First-principles data

formula; symmetry; system; theory; remark; energy difference ΔE with respect to the Cc ordered configuration [meV per atom]
InAl2As3; Cm; Imm2 order; WC; doubtful: it includes the strain energy of another functional's geometry; 2.400